First-principles data

a (110)-oriented intermetallic Co3Ga2Al surface in P4/mmm, #123 (terminated by Co3Ga2Al over Co3Ga2Al) was studied in r²SCAN, where its surface energy per unit area equals 1.81 J/m².